When Sn$_{4}$CaTe$_{5}$ in I4/mmm is calculated with r²SCAN+rVV10, the E$_{f}$ is -0.60 eV atom⁻¹. We ran r²SCAN+rVV10 on Y$_{2}$Cl$_{3}$ (yttrium sesquichloride) in C2/m and found that its E$_{f}$ is -2.24 eV atom⁻¹. We ran r²SCAN+rVV10 on NaCsSe in P4/nmm and found that its E$_{f}$ is -1.34 eV atom⁻¹. When HgMg$_{2}$S$_{3}$ in Fdd2 is calculated with DFT (r2SCAN), the E$_{f}$ is -1.16 eV atom⁻¹. When Ba2IrO4 in I41/acd is calculated with DFT (r2SCAN), the E$_{f}$ is -2.13 eV atom⁻¹. When olivine iron phosphate is calculated with r²SCAN+U, the E$_{f}$ is -2.19 eV atom⁻¹. When it is measured, the formation enthalpy is -299.6 kcal/mol (heterosite). When BeZn$_{3}$S$_{4}$ in R3m is calculated with DFT (r2SCAN), the E$_{f}$ is -1.00 eV atom⁻¹. When BaP10 in Cmc21 is calculated with DFT (r2SCAN), the E$_{f}$ is -0.34 eV atom⁻¹. When Ru$_{2}$Ca$_{2}$O$_{7}$ in Ima2 is calculated with DFT (r2SCAN), the E$_{f}$ is -1.98 eV atom⁻¹. We ran r²SCAN+U on Cr$_{2}$TeO$_{6}$ in P4$_{2}$/mnm and found that its E$_{f}$ is -1.91 eV atom⁻¹. When BaCo2V2O8 in I41/acd is calculated with r²SCAN+U, the E$_{f}$ is -2.33 eV atom⁻¹. We ran DFT (r2SCAN) on LiAgBaF6 in P312 and found that its E$_{f}$ is -2.62 eV atom⁻¹.